According to HSE06, Lu2ScCuO6 [P-1] has a calculated Eg of 1.97 eV. According to HSEsol, CuAl2-type NiTa2 [I4/mcm] has a calculated Eg of 0.00 eV. In experiments on it, the band gap is 0 eV (C16, a metal, no gap).